{"formula": "Na2MnCl4", "sg": "Pbam", "case": "(010) surface, 5.9 Å film", "xc": "CHGNet 0.3.0 (machine-learned potential)", "γ_surf [J/m²]": 0.18}
{"formula": "B2 ruthenium monosilicide", "xc": "r2SCAN meta-GGA", "lattice constant a [Å]": 2.917, "expt.": "a = 2.909 Å (CsCl type)"}